First-principles data

HSE06 run on HfSe (hafnium selenide) [P6₃/mmc] finished: theoretical bandgap = 0.00 eV
GW (G₀W₀@r2SCAN) run on InGaAl₂Sb₄ (indium gallium aluminum antimonide) [P4̄2m] finished: theoretical minimum direct band gap = 1.179 eV
PBEsol run on BaSrZn [F-43m] finished: intrinsic resistivity at 300 K = 101.7 μΩ cm
PET-OMat-S (machine-learned potential) run on CdMgSSe [P3m1] finished: enthalpy of formation = -0.97 eV atom⁻¹
rev-vdW-DF2 run on WMoS₄ (tungsten molybdenum sulfide) [P6̄m2], +4.5% biaxial strain in the (0001) plane, other dimensions held finished: strain energy per atom = 59.16 meV/atom, mean in-plane stress (negative in compression) = 10.74 GPa
r2SCAN run on Cu3Rh [P63/mmc] finished: intrinsic resistivity at 300 K = 16.7 μΩ cm
r2SCAN run on Pb3CdSTe3 [Amm2] (remark: without LO-TO splitting) finished: top zone-centre optical mode = 196 cm⁻¹
PBEsol run on K₃InBr₄ (potassium indium bromide) [I4/mmm] finished: theoretical bandgap = 2.23 eV
PET-OMat-S (machine-learned potential) run on Sc₄AlGaN₂ (scandium aluminum gallium nitride) [P6̄m2] finished: GH = 64.79 GPa, E_VRH = 159.0 GPa, elastic stiffness constant C11 = 186.5 GPa, elastic stiffness constant C12 = 61.79 GPa, elastic stiffness constant C13 = 48.53 GPa, elastic stiffness constant C33 = 183.3 GPa
PBEsol run on Rh-Co-Al compound RhCo₃Al₄ [P4/mmm] finished: enthalpy of formation = -0.73 eV atom⁻¹
PET-OMat-S (machine-learned potential) run on CaVO₃ (calcium vanadium oxide) [Cmcm] finished: cell volume per atom = 17.4 Å³/atom
r2SCAN run on B2PN [I-42d] finished: D_calc = 3.216 g/cc, average nearest-neighbor distance = 1.715 angstrom, lattice parameter a = 4.115 angstrom, unit-cell edge length c = 8.123 angstrom, ⟨dNN⟩ (N site, 4-fold coordination) = 1.644 angstrom
r2SCAN+SOC run on AgSc₂AsSe₂ [I4̄m2] finished: directionally averaged hole effective mass (harmonic mean) = 1.009 m₀
TPSS run on Ta₃NbV₂C₆ (tantalum niobium vanadium carbide) [P3m1] finished: enthalpy of formation = -0.61 eV atom⁻¹
r2SCAN+D3(BJ)-ATM run on SrLaAsS [R3m], +5.4% shear strain between [11-20] and [0001] finished: strain energy per atom = 11.71 meV/atom, shear stress component = 2.422 GPa
HSE06+BSE run on beta-silicon nitride, at 9 GPa finished: binding energy of the lowest zero-momentum exciton = 0.433 eV, refractive index at λ = 589 nm from the Bethe–Salpeter equation = 2.041 [expt.: Si3N4 (β, P63/m) at ambient pressure: refractive index 2.05 (at 589 nm, in the basal plane); Si3N4 (γ, spinel, Fd-3m) at ambient pressure: exciton binding energy 0.65 eV (approximate)]